DFT results

Task: estimate the RPBE on r2SCAN geometries result for Zn_W substitutional defect in amorphous Ni55W45 (avg. over sites) (remark: the same calculation in r2SCAN missed its lab check; a learned potential made the glass; only 1 site gave a value; sites were chosen for an easy hop of the host's atom).
Answer: difference in vacancy-mediated diffusion activation energy from W self-diffusion, taken as barrier difference less vacancy binding energy -0.88 eV